* SnNi₅Sb (P4/mmm): DFT-PBEsol N(E) within ~0.2 eV of EF 0.521 states/eV per atom
* NiPd₂Mn (P4/mmm): PBEsol+SOC (remark: not the ground state) N(E) within ~0.2 eV of EF 1.226 states/eV per atom, maximum local spin moment 3.731 μB, max. abs. orbital moment on a single atom 0.058 μB
* InIrSr₂O₆ (C2/m), +1.5% biaxial strain in the (001) plane: r²SCAN-L N(E) within ~0.2 eV of EF 0.455 states/eV per atom, spin polarisation near the Fermi level -98.79 %, maximum local spin moment 1.055 μB
* NbGaCN (P-6m2): DFT-r2SCAN N(E) within ~0.2 eV of EF 0.515 states/eV per atom
* Ba3Ag2P4 (C2/m): DFT-PBEsol (remark: doubtful) N(E) within ~0.2 eV of EF 0.338 states/eV per atom
* Ga₂HgRhSr (P4/mmm): vdW-DF N(E) within ~0.2 eV of EF 0.567 states/eV per atom
* Mo₃S₅Te (P3m1): DFT-HSE06 N(E) within ~0.2 eV of EF 0.208 states/eV per atom
* IrLaSbO₆ (P312), -3% biaxial strain in the (0001) plane: PBEsol+SOC N(E) within ~0.2 eV of EF 0.428 states/eV per atom, maximum local spin moment 0.225 μB, max. abs. orbital moment on a single atom 0.289 μB
* Co₄EuP₃ (P4/mmm), +2% biaxial strain in the (001) plane, other dimensions held: DFT-PBEsol N(E) within ~0.2 eV of EF 0.685 states/eV per atom, spin polarisation near the Fermi level 25.54 %, maximum local spin moment 6.684 μB, E(ε) − E(0) 13.16 meV per atom, mean in-plane stress (negative in compression) 7.494 GPa
* PbRu₂La₂Si (P4mm): optB88-vdW N(E) within ~0.2 eV of EF 0.888 states/eV per atom
* Nb₆C (P-31m), on the lattice of Zr6C: DFT-HSE06 N(E) within ~0.2 eV of EF 0.921 states/eV per atom
* PtIrZn₆ (P4/mmm): TM N(E) within ~0.2 eV of EF 0.280 states/eV per atom